Computed values

Crystal & Symmetry & System & Theory & Remark & Result \\
\hline
hafnium zirconate (HfZrO4) & Pc & pair made of a Mg substitutional on Hf and the O vacancy, at an O site coordinated by 2 Hf and 1 Zr (mean distance 2.11 Å), magnetic moment 1 μB in charge state +1 and 0 μB in charge state 0 & DFT (r2SCAN) & one charge is never the lowest (negative U); the host also self-traps holes; from an extrapolated curve; such barriers missed their lab check, and real ones can be far lower & classical barrier to hole trapping by the defect in charge state 0, from configuration-coordinate curves 0.20 eV; Eb (Marcus), hole capture, q = 0 0.23 eV \\
2H-WSe2 & P63/mmc & P on Se's site, net spin 1 μB at charge 0 and 0 μB at charge -1 & HISS & from an extrapolated curve; such barriers missed their lab check, and real ones can be far lower & classical barrier to hole trapping by the defect in charge state -1, from configuration-coordinate curves 0.07 eV; Eb (Marcus), hole capture, q = -1 0.03 eV \\
wurtzite ZnO & P63mc & S on O's site next to a vacancy of O, net spin 0 μB at charge +2 and 1 μB at charge +1, in a metastable form at charge +1 & DFT (r2SCAN) & one charge is never the lowest (negative U); such barriers missed their lab check, and real ones can be far lower & classical barrier to hole trapping by the defect in charge state +1, from configuration-coordinate curves 0.01 eV \\
rutile tin(IV) oxide & P42/mnm & S substitutional on O, total spin moment of 1 μB in the +5 charge state and 0 μB in the +4 charge state & DD-r²SCAN & one charge is never the lowest (negative U); the same atoms are lower as another defect; it has rearranged away from the named sites; an unsure charge correction; such barriers missed their lab check, and real ones can be far lower & classical electron capture barrier at charge +5 from the configuration coordinate diagram 0.39 eV; electron capture barrier from Marcus theory (initial charge state +5) 0.24 eV; classical barrier to hole trapping by the defect in charge state +4, from configuration-coordinate curves 0.03 eV; Eb (Marcus), hole capture, q = +4 0.03 eV \\
corundum (aluminium oxide) & - & pair made of a C substitutional on O and the O vacancy, total spin moment of 0 μB in the 0 charge state and 1 μB in the -1 charge state & hybrid DFT (HSE06) & a lower electronic state was found; such barriers missed their lab check, and real ones can be far lower & classical electron capture barrier at charge 0 from the configuration coordinate diagram 0.53 eV; electron capture barrier from Marcus theory (initial charge state 0) 0.54 eV; Eb (Marcus), hole capture, q = -1 2.28 eV \\
4H-SiC & P63mc & B on Si's site next to Mg on Si's site, on the quasi-cubic site of Si and the quasi-cubic site of Si, net spin 2 μB at charge +1 and 3 μB at charge 0 & hybrid DFT (HSE06) & the spin is unsure; a lower electronic state was found; such barriers missed their lab check, and real ones can be far lower & classical barrier to hole trapping by the defect in charge state 0, from configuration-coordinate curves 0.06 eV \\
anatase titanium(IV) oxide & I41/amd & Sn substitutional on Ti, total spin moment of 1 μB in the +1 charge state and 0 μB in the 0 charge state & DFT (r2SCAN) & one charge would lose its carrier to a band; such barriers missed their lab check, and real ones can be far lower & classical electron capture barrier at charge +1 from the configuration coordinate diagram 0.54 eV \\
m-zirconium oxide & - & vanadium substitutional on Zr, total spin moment of 1 μB in the +2 charge state and 0 μB in the +1 charge state & HISS & the same atoms are lower as another defect; the host also self-traps holes; such barriers missed their lab check, and real ones can be far lower & classical barrier to hole trapping by the defect in charge state +1, from configuration-coordinate curves 0.04 eV; Eb (Marcus), hole capture, q = +1 0.04 eV \\
beta-trisilicon tetranitride & P63/m & pair made of a P substitutional on Si and a P substitutional on Si, spin magnetic moments of 1 and 0 μB in charge states +1 and 0, respectively, metastable in charge state +1 & hybrid DFT (HSE06) & it has rearranged away from the named sites; one charge is never the lowest (negative U); from an extrapolated curve; such barriers missed their lab check, and real ones can be far lower & classical electron capture barrier at charge +1 from the configuration coordinate diagram 1.05 eV \\
beta-gallia & - & P substitutional on O, on the O site with 4 Ga neighbours at a mean 2.01 Å, and after taking an electron on the O site with 3 Ga neighbours at a mean 1.87 Å, net spin 0 μB at charge +7 and 1 μB at charge +6 & DFT (r2SCAN) & it has rearranged away from the named sites; the same atoms are lower as another defect; one charge is never the lowest (negative U); an unsure charge correction; one vibration describes it poorly; the host also self-traps holes; such barriers missed their lab check, and real ones can be far lower & classical barrier to hole trapping by the defect in charge state +6, from configuration-coordinate curves 1.44 eV \\
fluorite calcium difluoride & - & O substitutional on F, total spin moment of 1 μB in the +2 charge state and 0 μB in the +1 charge state & DD-r²SCAN & such barriers missed their lab check, and real ones can be far lower & classical barrier to hole trapping by the defect in charge state +1, from configuration-coordinate curves 0.09 eV; Eb (Marcus), hole capture, q = +1 0.06 eV \\
quartz (silicon(IV) oxide) & P3221 & pair made of an As substitutional on Si and a Zr substitutional on Si, total spin moment of 1 μB in the 0 charge state and 0 μB in the -1 charge state & HISS & one charge is never the lowest (negative U); from an extrapolated curve; such barriers missed their lab check, and real ones can be far lower & classical barrier to hole trapping by the defect in charge state -1, from configuration-coordinate curves 1.54 eV \\
monoclinic hafnium dioxide & - & interstitial Ni, total spin moment of 1 μB in the -1 charge state and 0 μB in the -2 charge state & DD-r²SCAN & one charge is never the lowest (negative U); a lower electronic state was found; one vibration describes it poorly; the carrier changes its orbital on the way; such barriers missed their lab check, and real ones can be far lower & classical electron capture barrier at charge -1 from the configuration coordinate diagram 0.17 eV; electron capture barrier from Marcus theory (initial charge state -1) 0.09 eV \\
A-lanthanum(III) oxide & - & Fe substitutional on La, total spin moment of 4 μB in the -1 charge state and 3 μB in the -2 charge state & HISS & it has rearranged away from the named sites; a lower electronic state was found; the carrier changes its orbital on the way; a real capture probably passes through an excited state; one vibration describes it poorly; from an extrapolated curve; such barriers missed their lab check, and real ones can be far lower & classical electron capture barrier at charge -1 from the configuration coordinate diagram 0.24 eV \\
zinc-blende gallium monoarsenide & F-43m & pair made of a Si substitutional on As and the Ga vacancy, total spin moment of 1 μB in the -1 charge state and 0 μB in the -2 charge state & DFT (r2SCAN) & one charge is never the lowest (negative U); depends on the cell's size; from an extrapolated curve; such barriers missed their lab check, and real ones can be far lower & classical barrier to hole trapping by the defect in charge state -2, from configuration-coordinate curves 0.39 eV \\
wurtzite gallium mononitride & - & pair made of a P substitutional on N and the N vacancy, total spin moment of 1 μB in the +2 charge state and 0 μB in the +1 charge state & DFT (r2SCAN) & one charge is never the lowest (negative U); one charge would lose its carrier to a band; such barriers missed their lab check, and real ones can be far lower & classical barrier to hole trapping by the defect in charge state +1, from configuration-coordinate curves 0.24 eV \\
c-elemental silicon & - & pair made of interstitial C and interstitial F, total spin moment of 1 μB in the 0 charge state and 0 μB in the -1 charge state & DD-r²SCAN & such barriers missed their lab check, and real ones can be far lower & classical electron capture barrier at charge 0 from the configuration coordinate diagram 0.24 eV; electron capture barrier from Marcus theory (initial charge state 0) 0.23 eV; Eb (Marcus), hole capture, q = -1 1.00 eV \\
wurtzite aluminium nitride & - & pair made of a Hf substitutional on Al and the N vacancy, total spin moment of 1 μB in the +3 charge state and 0 μB in the +2 charge state & DFT (r2SCAN) & the pair isn't bound at some charges; one charge would lose its carrier to a band; such barriers missed their lab check, and real ones can be far lower & classical barrier to hole trapping by the defect in charge state +2, from configuration-coordinate curves 0.28 eV; Eb (Marcus), hole capture, q = +2 0.26 eV \\
indium gallium zinc oxide (InGaZnO4) & P2/m & pair made of a Li substitutional on Zn and a Li substitutional on Zn, cation-ordered structure, total magnetic moment 0 μB for q = 0 and 1 μB for q = -1, metastable configuration at q = -1 & hybrid DFT (HSE06) & one vibration describes it poorly; such barriers missed their lab check, and real ones can be far lower & classical electron capture barrier at charge 0 from the configuration coordinate diagram 0.55 eV; classical barrier to hole trapping by the defect in charge state -1, from configuration-coordinate curves 1.04 eV \\
zinc-blende CdTe & F-43m & Ru on Cd's site, net spin 0 μB at charge +2 and 1 μB at charge +1 & DFT (r2SCAN) & from an extrapolated curve; such barriers missed their lab check, and real ones can be far lower & classical electron capture barrier at charge +2 from the configuration coordinate diagram 0.81 eV \\